Calculated properties

Task: estimate the AM05 result for Al3InP4 (P-43m) (P-42m order).
Answer: ΔE vs. P-43m order 0.000 meV atom⁻¹

Task: estimate the PET-OMAD-S (machine-learned potential) result for Ag3NbSe4 (P-42m).
Answer: ΔE vs. P-43m order 75.19 meV atom⁻¹

Q: What does PBE+D4 give for Zn3HgTe4 (Amm2) (Ima2 order) (remark: doubtful: it includes the strain energy of another functional's geometry)?
A: The ΔE vs. P-43m order is 4.565 meV atom⁻¹.

Q: What does SCAN give for Au4Al5Ga3 (P-42m) (P-42m order with 42% unlike pairs) (remark: doubtful: it includes the strain energy of another functional's geometry)?
A: The ΔE vs. P-43m order is 10.58 meV atom⁻¹.